{"formula": "Ta2PtPd", "sg": "Cmmm", "xc": "HSE06 hybrid DFT", "bulk elastic modulus [GPa]": 247}
{"formula": "NaLaIn2Cl6", "sg": "R3", "xc": "DFT (PBEsol)", "bulk elastic modulus [GPa]": 16}
{"formula": "ordered Sr0.8Ba0.2Te", "sg": "I4/mmm, no. 139", "xc": "MACE-MPA-0 (machine-learned potential)", "bulk elastic modulus [GPa]": 33}
{"formula": "NbCu", "sg": "P4/mmm, no. 123", "xc": "DFT (PBEsol)", "bulk elastic modulus [GPa]": 182}
{"formula": "ordered Sr0.5Ca0.5Al2O4", "sg": "F-43m, no. 216", "xc": "DFT (PBEsol)", "bulk elastic modulus [GPa]": 164}
{"formula": "TiAl3", "sg": "Pmmm, no. 47", "xc": "DFT (PBEsol)", "bulk elastic modulus [GPa]": 104, "experimental value": "TiAl3 (tI8, I4/mmm): bulk modulus 105.6 GPa (polycrystal, average of single-crystal constants)"}
{"formula": "BaLaSc2O6", "sg": "Fm-3m, no. 225", "xc": "SevenNet-l3i5 (machine-learned potential)", "bulk elastic modulus [GPa]": 144}
{"formula": "TiNb2N3", "sg": "Cm", "xc": "PET-OMAD-S (machine-learned potential)", "bulk elastic modulus [GPa]": 285}
{"formula": "Cs2S2O5", "sg": "P1, no. 1", "xc": "r2SCAN meta-GGA", "bulk elastic modulus [GPa]": 15}
{"formula": "MgPdAu6", "sg": "I4/mmm, no. 139", "xc": "EAM (force field)", "bulk elastic modulus [GPa]": 146}
{"formula": "Ag2CuSbS4", "sg": "I-42m, no. 121", "xc": "PET-OMAD-S (machine-learned potential)", "bulk elastic modulus [GPa]": 64}
{"formula": "SrBrCl", "sg": "F-43m", "xc": "PET-OMAD-S (machine-learned potential)", "bulk elastic modulus [GPa]": 34}